Simulation summary

| formula | symmetry | case | theory | remark | result | experiment |
|---|---|---|---|---|---|---|
| PtMo | P4/mmm, tetragonal | (1 0 1) slab, 4.5 Å film | GGA-PBEsol | doubtful | N(E) within ~0.2 eV of E_F 1.181 states/eV per atom | - |
| Pt4Ta3 | I4/mmm, tetragonal | - | WC | - | N(E) within ~0.2 eV of E_F 0.480 states/eV per atom | - |
| InPdTi | - | slab model of the (10-10) surface, about 8 Å thick, with Mg for the outermost In | r²SCAN | - | N(E) within ~0.2 eV of E_F 0.802 states/eV per atom | - |
| RhLaMgSi2 | I-4m2, tetragonal | (1 0 0) slab, 10.3 Å film | r²SCAN | - | γ_surf 1.47 J/m² | - |
| NaYSSe | R3m | - | SG4 | - | computed maximum gap around the Fermi energy 1.889 eV; computed HOMO-LUMO gap 1.889 eV | - |
| Cu2RuY8 | C2/m, monoclinic | - | HSE | doubtful: it includes the strain energy of another functional's geometry | heat of formation -0.22 eV atom⁻¹ | - |
| Ta2Zr4C5 | C2/m, monoclinic | - | AM05 | - | N(E) within ~0.4 eV of E_F 0.290 states/eV per atom | - |
| α-Bi2Te3 | - | free-standing 2D crystal, 1 layer | DFT-LDA | - | E_vac − E_CBM 4.65 eV | Bi2Te3 (R-3m): electron affinity = 5.2 eV |
| NbMo2Se6 | - | neutral Se vacancy (next to 3 Mo) in a sheet, 27-atom cell | r2SCAN+D3(BJ) | - | computed maximum gap around the Fermi energy 0.498 eV; computed HOMO-LUMO gap 0.000 eV | - |
| SrBa5S3I6 | Cm, monoclinic | - | HSE06+D3 | - | reciprocal of the direction-averaged inverse hole effective mass 0.952 mₑ; alloy formation enthalpy from the R-3m parent compounds Sr2SI2 and Ba2SI2 3.444 meV atom⁻¹ | - |
| MgLaCuGa2 | I-4m2 | Pb substituting for Mg, 1 in 5 | r2SCAN-L | doubtful: it includes the strain energy of another functional's geometry | energy of substitution 0.27 eV | - |
| GaZn2AgS4 | I-42m, tetragonal | (1 0 0) slab, 11.0 Å film | HSE | - | computed lowest direct bandgap 2.495 eV | - |
| Co3Ti2Y | P4/mmm, tetragonal | Hf_Ti defect, 1 in 8 | AM05 | doubtful: it includes the strain energy of another functional's geometry | energy of substitution 0.89 eV | - |
| Co8NbZr3 | Cm, monoclinic | neutral V_Zr defect (next to 12 Co and 4 Zr), 36-atom cell, from the pure elements | SCAN+rVV10 | doubtful: it includes the strain energy of another functional's geometry | E_f 1.72 eV | - |
| Ba2CoAgN | P4/mmm | Cl substituting for N, 1 in 6 | r²SCAN | - | N(E) within ~0.4 eV of E_F 0.490 states/eV per atom | - |
| BaZrIr | P4/nmm | (100) surface, 7.0 Å film | HSE | - | computed VBM–CBM gap 0.00 eV | - |
| beta-TiAl2O5 | - | Cr_Al defect, 8.33% Cr | DFT-LDA | - | computed HOMO-LUMO gap 1.186 eV | - |
| ZnCa2O3 | Immm, orthorhombic | (0 1 0) slab, 14.0 Å film | LDA+U | - | γ_surf 0.76 J/m² | - |
| gamma-MnO2 | C2/m | (001) surface, 6.0 Å film | HSE | not the ground state | largest single-site spin moment (m_max) 2.745 Bohr magnetons | - |
| ordered CaIn2.5Ga0.5 | I4/mmm, tetragonal | Pb_In defect (next to 4 Ca, 2 Ga and 6 In), 1 in 20 | GGA-PBEsol | - | energy of substitution 0.08 eV | - |
| Be2MgP2 | P-3m1, trigonal | - | SOGGA | - | cell volume per atom 14.0 Å³ per atom | - |
| Y3GeC | Cmcm | (100) surface, 3.7 Å film | DFT-LDA | doubtful: it includes the strain energy of another functional's geometry | γ_surf 1.31 J/m² | - |
| Bi2O2Se | I4/mmm, tetragonal | - | HSE | - | computed maximum gap around the Fermi energy 1.086 eV; computed HOMO-LUMO gap 1.086 eV | - |
| Al4GaInAs6 | P3m1, trigonal | neutral V_As defect (site 3 of 6), 48-atom cell, from the pure elements | MACE-MPA-0 (machine-learned potential) | - | E_f 3.64 eV | - |